DFT-LDA predicts that a nanosheet of W₂SnMoS₆Se₂ (remark: doubtful: it includes the strain energy of another functional's geometry) has a mixing energy relative to isostructural WMoS₃Se and WSnS₃Se sheets of 128.3 meV atom⁻¹.